a mean-field microkinetic model on RPBE//rev-vdW-DF2 (worse than guessing on published processes) run on thermal ALD process Ti(N(CH3)2)4 → Si2H6 for Ti5Si3 on Ti5Si3(0001) with mixed Si/Ti termination, doses: 10 Pa for 2 s then 100 Pa for 10 s, with 5 s purges (remark: this model missed its lab check; the model has no sink for the precursor's carbon, so any that stays limits growth; no growth of Ti5Si3; that may be false, as this functional puts deposition too far uphill) finished: net Si GPC at 400 °C = 0.00 atoms/nm², net Ti GPC at 400 °C = 0.00 atoms/nm²
ωB97M-V/SMD//B3LYP-D4 run on second transition state for NH3-assisted hydrolysis of the Si–N bond in the SiCN cluster model Si(CH2SiH3)(OH)2-NHSiH3 in aqueous solution, 3 further explicit waters, etchant at 1 mol/L, associative path; at this point: H transfer finished: Wiberg bond index of the Si–N bond to the leaving group = 0.49, intrinsic atomic orbital partial charge on the central silicon atom = 1.73 e, IAO partial charge of the leaving nitrogen atom = -1.07 e
RPBE on rescaled rev-vdW-DF2 geometries run on atomic Cl on the Al/Co-terminated CoAl(110) surface, 1.5 Cl atoms/nm², most stable site (remark: the same calculation in rev-vdW-DF2 missed its lab check on pure metals) finished: ΔE_ads(Cl) referenced to HCl(g) − ½ H2(g), exothermic negative = -1.04 eV
transition-state theory on r2SCAN+rVV10 run on hydroxylated (101) surface of α-cristobalite SiO2, 4.9 OH nm⁻², all single silanols, reaction O-Ni(C5H5)* + NH3 → O-Ni(NH2)* + CpH (co-reactant's ligand exchange; following O-H* + NiCp2 → O-Ni(C5H5)* + CpH; the grafted Ni is bonded to one O of the surface), cell cross-section 1.63 nm² parallel to the surface (remark: this method missed its lab check on barriers; the products lie above the transition state) finished: lg(r/s⁻¹) per free surface site, gas → TS, 1 Torr, 200 °C = -8.6, lg(r/s⁻¹) per free surface site, gas → TS, 1 Torr, 300 °C = -6.7, lg(r/s⁻¹) per free surface site, gas → TS, 1 Torr, 400 °C = -5.4, log10 of the rate constant in s⁻¹ from the adsorbed state at 100 °C = -13.4, log10 of the rate constant in s⁻¹ from the adsorbed state at 200 °C = -7.9, log10 of the rate constant in s⁻¹ from the adsorbed state at 300 °C = -4.3
r2SCAN+rVV10 run on In atom adsorbed on the surface of a freestanding 1T-PtS2 monolayer (remark: not checked against measurements) finished: neutral defect formation energy relative to bulk In = 0.76 eV
r2SCAN on HSE06 geometries run on β-Ga2O3 [C2/m], Ir on Ga's site, charge +1, spin 1/2, on the Ga site with 6 O at a mean 2.00 Å, about Cs symmetry, nucleus: O with 2 Ga at 1.88 Å and 1 Ir at 1.95 Å, 1.95 Å from the atom with the most spin (remark: in a test radical the isotropic part was over 25% off the all-electron value) finished: ¹⁷O isotropic hyperfine coupling constant = -22.6 MHz, ¹⁷O anisotropic hfi parameter (A∥ − a)/2 = -23.1 MHz
HSE06 (relaxed in HSE06) + transition-state theory with r2SCAN prefactors run on H_i in a-Ga-Zn-O (Ga:Zn = 1:2) (remark: a learned potential made the glass; the activation energy is too high, to judge by measurements) finished: standard deviation across samples of the Arrhenius activation energy of defect diffusion, charge state +1, 100 to 400 °C = 0.16 eV
LAK on r2SCAN geometries run on N-doped ZnTe (F-43m, 2.8×10²⁰ cm⁻³, 1.56% of Te sites substituted), ordered doping with neutral centers, lattice parameters constrained to undoped r2SCAN+rVV10 values, excluding spin-orbit coupling (remark: not checked against measurements) finished: band velocity at the Fermi surface normalized to the undoped band's (corrected for the dopant array's band folding) = 0.96, spectral weight of the unfolded band at the Fermi surface = 96 %, N character of the band at the Fermi surface = 0.7 %, projected weight of the undoped band on the atom to be replaced, at the Fermi surface = 1.3 %
ωB97M-V//r2SCAN+rVV10 run on H-covered (000-1) surface of AlN, neutral In atom on Al's site, 3/4 ML H, 1.00 nm² supercell (remark: r2SCAN+rVV10 missed its lab check) finished: ΔE_seg from layer 6 to layer 2, negative when the atom prefers layer 2 = -0.20 eV, E_seg(6→4), negative = favourable = -0.14 eV
r2SCAN+rVV10 on r2SCAN geometries run on clean (100) surface of tungsten, one impact of a neutral 15 eV He atom, normal incidence, impact parameter 1.18 Å to a topmost W and 1.37 Å to a second W 1.5 Å below the top, T = 0 K (remark: not checked against measurements; a longer run might end differently; one trajectory, not a mean; too near zero to tell its sign) finished: residual energy change of the relaxed slab with the He and everything it emitted, at rest, versus the pristine slab and the isolated projectile = 0.37 eV
r2SCAN+rVV10 run on amorphous SiOCN with 11% H (modelled as Si40O40N18C10H14), reaction Si-C + CH3OH → Si-OCH3 + H-C of one molecule with one Si-C bond, at one 1.88 Å bond picked as typical, with the attacked Si bonded to 2 O, 1 N and 1 C, and the leaving C to 2 H and 2 Si at angles of 106°, 106° and 129° to the bond, in the product (remark: the glass is a bond-switching model) finished: Bader charge on Si at the site of attack = 3.21 e, q_Bader(leaving C) = -0.76 e, Bader charge on the O atom of the molecule = -1.40 e, partial charge (Bader) on the transferred H = 0.07 e
PBEsol ΔSCF on r2SCAN+rVV10 geometries run on F-terminated amorphous HfO2 (6.7 F nm⁻²), Si atom (in Cl5Si2; bonded to 2 Cl and Si, and to F of the surface) of reacted Si2Cl6 (split into Cl5FSi2 (with F from the slab, on Hf) and Cl (on Hf)), coverage = 0.84/nm2 (remark: its lab check passed, but had no case like this; one small patch, and a learned potential made the glass; the surface is metastable, as it has a lower form; other products may be lower) finished: Si 2p3/2 binding energy (referenced to the vacuum level of the adsorbate-free surface, calibrated to one measured line) = 109.13 eV
r2SCAN on HSE06 geometries run on magnesia, Li_Mg–N_O pair, charge 0, spin 1, about C2v symmetry, nucleus: O with 6 Mg at 2.09 to 2.11 Å, 3.01 Å from the atom with the most spin, mean of 2 alike finished: oxygen-17 quadrupole coupling constant (QCC) = -0.34 MHz, ∫(ρ↑ − ρ↓) dV over the atom's Voronoi cell = -0.004 electrons
dielectric-dependent r2SCAN hybrid on r2SCAN geometries run on AlN [P63mc], interstitial C at the threading screw (c-type) dislocation, Burgers vector [0001], line along [0001], lowest core structure found, one defect per 10.0 Å of line (remark: the same calculation in r2SCAN missed its lab check in Si; the core shifts or is rebuilt, so it depends on the defects' spacing) finished: defect–dislocation binding energy for q = 0, positive for attraction = 5.97 eV
transition-state theory on HSE06-D3(BJ)//r2SCAN+rVV10 run on bare anatase TiO2(001), etch step *TiCl2 + HCl(g) → *TiCl2-Cl + H (on 1 O) (HCl splitting its H-Cl bond; once the site has reacted with 2 HCl), 1.28 nm² cell (remark: not checked against measurements; the reference surface relaxed to a lower form; the surface is metastable, as it has a lower form) finished: log10 of the pseudo-first-order rate constant in s⁻¹ per free site, from the gas at 1 Torr and 250 °C = 4.6, log10 of the pseudo-first-order rate constant in s⁻¹ per free site, from the gas at 1 Torr and 600 °C = 3.9, log10 of the rate constant (s⁻¹) from the adsorbed state at 25 °C = 11.4, log10 of the rate constant (s⁻¹) from the adsorbed state at 250 °C = 11.6, log10 of the rate constant (s⁻¹) from the adsorbed state at 600 °C = 11.6
PBE0-D3(BJ) on r2SCAN+rVV10 geometries run on GeS2 in the amorphous state, reaction Ge-S + HCl → Ge-Cl + H-S of one molecule with one Ge-S bond, local geometry of one site selected for a low transition state: Ge–S 2.35 Å, Ge–S–Ge 83°, 2 S nearest neighbours at the attacked Ge, 2 Ge at the leaving S (remark: a learned potential made the glass; the attacked bond doesn't fully break) finished: calculated gamma-point energy gap of the simulation cell at the TS geometry = 3.25 eV, calculated supercell band gap at Γ in the product state = 3.34 eV